With HSE06, we obtain for the neutral B vacancy in Ba₂CaPt₇B₂ [C2/m] (36-atom simulation cell) a near-Fermi-level density of states (DOS, window half-width ≈ 0.4 eV) of 0.239 states/eV per atom.
Calculations on Zr₄O₄TeS₃ [I4mm] with MACE-MPA-0+D3(BJ) (machine-learned potential) yield an incompressibility of 80 GPa.
Calculations on the ScPd₄Au (100) surface [Cmmm] (8.0 Å thick film) with r2SCAN yield a near-Fermi-level density of states (DOS, window half-width ≈ 0.2 eV) of 0.445 states/eV per atom.
With BEEF-vdW, we obtain for ordered BaMg₀.₇₅Cd₀.₂₅ [Im3̄m] a transverse wave speed cT in a polycrystalline solid of 1.702 km/s and a θD^el of 163.2 K.
With r2SCAN, we obtain for a (11-20) film of PdAuCuSn2 (about 9 Å thick (on the ordered crystal's own axes), with Sb for the outermost Sn) a calculated band gap of 0.00 eV.
Calculations on a (100) thin film of SrPdZnSn₂ (~9 Å thick, indexed on the ordered crystal's axes, outermost Pd replaced by Pt) with HSE12s+SOC yield a calculated band gap of 0.00 eV.
Calculations on the Rh₂Pt (100) surface [I4/mmm] (6.8 Å thick film) with HSE06 yield a work function φ of 4.77 eV.
Calculations on the BaIn₂Te₄ (101) surface [P4/nbm] (13.6 Å thick film) with MACE-MPA-0 (machine-learned potential) yield a γ_surf of 0.33 J/m^2.
Calculations on the ThOsSi₃ (100) surface [I4mm] (6.3 Å thick film) with SevenNet-l3i5 (machine-learned potential) yield a γ_surf of 1.26 J/m^2.
Calculations on Ca3CdZn2N2As2 [Pm] with r2SCAN (remark: doubtful: the cell and its end members may not have kept one structure) yield a formation energy referenced to the P21/m phases of Ca₂ZnNAs and Cd₂ZnNAs of -24.09 meV per atom.
Calculations on Al replacing Zn (site 3 of 3) in ScZn₃InO₆ [R3m] (1/9 substitution) with HSE06 yield a calculated largest eigenvalue gap in the neighborhood of the Fermi level of 3.073 eV and a calculated HOMO-LUMO energy gap ΔEHL of 0.000 eV.
Calculations on Zr substituting for La in LaNi2O4 [C2/c] (1 in 4) with r2SCAN+rVV10 (remark: doubtful: it includes the strain energy of another functional's geometry) yield a substitutional energy of -1.15 eV.
Calculations on Pd4NiAl5 [P4/mmm] with r2SCAN yield an average volume per atom of 13.7 Å³/atom.
Calculations on the LiMgInO₃ (010) surface [Imm2] (6.4 Å thick film) with SevenNet-0+D3(BJ) (machine-learned potential) yield a γ_surf of 1.16 J/m^2.
Calculations on ordered K₀.₆Na₀.₄I [Immm] with HSE06 yield an a of 4.806 Å, a b-axis lattice constant of 6.969 Å, a c-axis length of 24.49 Å, a volumetric mass density of 3.230 g/cm³, a nearest-neighbor distance averaged over all atoms of 3.348 Å and a minimum interatomic distance of 3.224 Å.
Calculations on Ga replacing Zn (next to 3 S and 1 Se) in Zn₃S₂Se [P6₃mc] (1/24 substitution) with r2SCAN (remark: doubtful) yield a substitutional energy of 1.71 eV.
Calculations on cesium hexafluorostannate [P3̄m1] with PBEsol yield a formation energy of -2.79 eV atom⁻¹.
With PBEsol, we obtain for FeIrPt6 [I4/mmm] a net spin moment of 0.56 μB/atom.
Calculations on Pb substituting for In (6-fold site) in a sheet of In3Se4 (1 in 12) with r2SCAN+rVV10 yield a near-Fermi-level density of states (DOS, window half-width ≈ 0.4 eV) of 0.177 states/eV per atom.
With HSE06, we obtain for Bi₃GaS₃TeSe₂ [Pm] (remark: doubtful: it includes the strain energy of another functional's geometry) a formation energy referenced to the Pm phases of Bi₃GaS₃Te₃ and Bi₃GaS₃Se₃ of 1.054 meV per atom.
With r2SCAN, we obtain for Sr₂LuBiO₆ [C2/m] an a of 10.18 Å, a b-axis lattice constant of 5.908 Å and a c-axis length of 5.932 Å.
Calculations on neutral interstitial S in ordered In₀.₈₇₅Ga₀.₁₂₅Se₀.₇₅S₀.₂₅ [P3m1] (48-atom simulation cell) with LDA yield a calculated largest eigenvalue gap in the neighborhood of the Fermi level of 0.473 eV and a calculated HOMO-LUMO energy gap ΔEHL of 0.473 eV.
With r2SCAN, we obtain for In₄Ga₂N₃As₃ [P3m1] a near-Fermi-level density of states (DOS, window half-width ≈ 0.4 eV) of 0.118 states/eV per atom.
Calculations on Nb replacing Pt (site 1 of 2) in a sheet of ordered Hf₀.₅Ti₀.₅PtSe₄ (1/4 substitution) with HISS yield a calculated largest eigenvalue gap in the neighborhood of the Fermi level of 1.359 eV, a calculated HOMO-LUMO energy gap ΔEHL of 1.359 eV, a cell spin magnetic moment of 1 μ_B and a largest atomic spin magnetic moment of 0.522 μ_B.